formula; symmetry; functional; result
Mg2HfSnO6; R3; DFT-r2SCAN; "theoretical direct band gap 4.74 eV; theoretical band gap with SOC 4.67 eV"
CsCeZn2Br8; R-3; DFT-HSE06; theoretical direct band gap 4.22 eV
SrCdOS; P63mc; DFT-HSE06; "theoretical direct band gap 3.00 eV; theoretical band gap with SOC 2.98 eV"
Na3LiNiTeO6; C2; DFT-HSE06; "theoretical direct band gap 4.10 eV; theoretical band gap with SOC 4.05 eV"
K3Pu(PO4)2; P21/m; DFT-r2SCAN; "theoretical direct band gap 0.94 eV; theoretical band gap with SOC 0.81 eV"
EuLuAgTe3; Cmcm; DFT-HSE06; theoretical direct band gap 1.40 eV
TlFeCl3; C2/m; DFT-HSE06; "theoretical direct band gap 3.70 eV; theoretical band gap with SOC 3.67 eV"
Mn2Fe3Cr(PO4)6; P1; DFT-HSE06; theoretical direct band gap 1.17 eV
K3CaHAs2O8; C2/m; DFT-HSE06; "theoretical direct band gap 5.97 eV; theoretical band gap with SOC 5.97 eV"
C13H10N2O6; P-1; DFT-HSE06; "theoretical direct band gap 3.33 eV; theoretical band gap with SOC 3.19 eV"
BaSrMgP2; Cmc21; DFT-HSE06; "theoretical direct band gap 2.01 eV; theoretical band gap with SOC 1.79 eV"
Ti3Pd4As4; I-42m; DFT-HSE06; "theoretical direct band gap 1.29 eV; theoretical band gap with SOC 1.10 eV"